Simulation summary

Crystal, Case, Theory, Remark, Thermodynamic transition level ε(+2/0) referenced to the valence band maximum of monoclinic HfO₂ [eV]
interstitial Hf near the interface of monoclinic HfO2(001) on amorphous SiO2, "1.1 Å into the amorphous SiO2 from interface 2, bonded to 5 O at charge +4, bonded to 6 O at charge -2", DFT (r2SCAN), one site in one model; includes a wider rearrangement of the stack; the defect moves or rebonds away from this site; the same calculation in HSE06 missed its lab check, 3.33